First-principles data

[PBE+U] LiCr3Zn2O8 [No. 166]: unit-cell parameter a = 5.946 Å, lattice constant c = 14.40 Å
[DFT-LDA] In2GeHfO7 [Cm]: mean atomic volume = 13.7 Å³ per atom
[DFT-LDA] h-BN [P63/mmc] (remark: doubtful): direction-averaged hole mass m_h (harmonic mean) = 0.869 m₀
[DFT (PBE)] ordered GaP0.75As0.25 [No. 115], in the unit cell of In4P3As (remark: without LO-TO splitting): highest optical phonon frequency at Γ = 276 cm-1
[r2SCAN meta-GGA] Ga2S2Te [No. 109]: mean atomic volume = 26.0 Å³ per atom
[DFT (PBEsol)] ScInSi2O7 [C2], +1.5% shear strain between [010] and [001]: direction-averaged hole mass m_h (harmonic mean) = 2.250 m₀, E_strained − E_unstrained = 0.708 meV/atom, stress in shear = 1.262 GPa
[DFT (PBE)] Ge2Sb2Te5 [Cm], +3% uniaxial strain along [001]: unit-cell parameter a = 13.89 Å, lattice constant b = 6.117 Å, lattice constant c = 9.938 Å, theoretical density = 5.774 g cm⁻³, ⟨d_NN⟩ = 2.852 Å, shortest Ge–X distance (X in the first shell) = 2.734 Å; vs observed: unstrained Ge2Sb2Te5 (trigonal, P-3m1): density 6.441 g/cm³ (X-ray density)
[DFT (PBEsol)] NaCl-type NaH, biaxially strained by -0.75% in the (001) plane: minimum optical phonon frequency ω_min at the Γ point (imaginary modes negative) = 501.0 cm-1, ε_∞ (isotropic average) = 3.262, static refractive index n(0) averaged over directions = 1.806, birefringence n_∥ − n_⊥ relative to the optic axis = 0.008; vs observed: unstrained NaH (Fm-3m): refractive index 1.47 (at 589 nm, 298 K)